Computed values

| Crystal | System | Method | Remark | Mean bond length of Bi [Å] | Effective coordination number of Bi | Mean bond length of Sc [Å] | Effective coordination number of Sc |
|---|---|---|---|---|---|---|---|
| defect-pyrochlore BiScO3 | stress-free, space group P1 | r²SCAN+rVV10 | not checked against measurements; the defect-pyrochlore cell is partly reconstructed; the defect-pyrochlore cell's phonons weren't tested | 2.189 | 3.6 | 2.091 | 5.4 |